Computed values

reaction AlH2(EtCp)* → AlH2* + (EtCp)* on Al/Ni-terminated NiAl(110) by rev-vdW-DF2 (remark: this method puts whole depositions too far uphill) => energy change of the surface reaction, each species adsorbed on its own 0.34 eV